Calculated properties

At the hybrid DFT (HSE06) level, HfScN in #187 shows a lowest Γ-point phonon frequency excluding acoustic modes (imaginary reported as negative) of 52.34 cm^-1.